Computed values

Calculations on interstitial oxygen (O_i) in zinc blende GaP in No. 216 (uncharged) with PBEsol yield a nearest-neighbor O–P distance of 1.59 Å, a nearest-neighbor O–Ga distance of 1.87 Å, a distance between O and its 2nd closest neighboring Ga atom of 2.71 Å, a distance between O and its 2nd closest neighboring P atom of 2.99 Å and a 3rd shortest O–P interatomic distance of 3.06 Å.